Crystal  Symmetry  System  Theory  Remark  Result
RbCa2Cl5  Immm  at 6 GPa  r²SCAN  -  volume per atom 23.4 A^3/atom
SiSSe  I212121  -  PET-OMAD-S (machine-learned potential)  -  volume per atom 23.6 A^3/atom
Cs2BaMg2S4  C2/m  -  r2SCAN+D3(BJ)-ATM  -  volume per atom 31.1 A^3/atom
ErLuV2O8  I-4  -  PBEsol+SOC  -  magnetization M 0.24 μB per atom
MgCd2S2Se  P1  -  r²SCAN  -  lowest q = 0 optical phonon frequency ν_opt (minus sign if imaginary) 57.12 1/cm
InBN2  P-4m2  pressure: 1.5 GPa  r2SCAN+SOC  -  calculated Eg (direct) 1.145 eV
Ba2ZrTaO6  Fm-3m  -  SevenNet-0 (machine-learned potential)  -  GH 73.06 GPa; Hill-averaged Young's modulus 188.8 GPa; second-order elastic constant C11 282.1 GPa; second-order elastic constant C12 85.55 GPa; second-order elastic constant C44 59.81 GPa; Poisson's ratio (Voigt–Reuss–Hill average) 0.292
GaAl4As5  I-4m2  -  TPSS  -  calculated bandgap 1.49 eV
Mg4GeSe5  I4/m  -  HISS  -  harmonic average of the effective mass of holes over crystal directions 0.208 m0; GH 44.88 GPa; Hill-averaged Young's modulus 110.2 GPa; highest Γ-point phonon frequency of the simulation cell 237.9 1/cm; Poisson's ratio (Voigt–Reuss–Hill average) 0.228; longitudinal wave speed cL in a polycrystal 5.319 km s⁻¹
MnReGa2Si2  Imma  -  r²SCAN  doubtful  harmonic average of the effective mass of holes over crystal directions 0.564 m0
SrRuGa  P4/nmm  -  MACE-MPA-0 (machine-learned potential)  -  volume per atom 24.9 A^3/atom
In5NP4  R3m  uniaxial strain ∥ [0001]: +3%  r²SCAN  -  mean transverse strain ε_trans -0.715 %